Q: What does LDA give for a neutral cadmium-on-tellurium antisite defect in Cd3S2Te (No. 156) (24-atom cell, from the pure elements) (remark: doubtful: it includes the strain energy of another functional's geometry)?
A: The defect formation energy is 2.67 eV.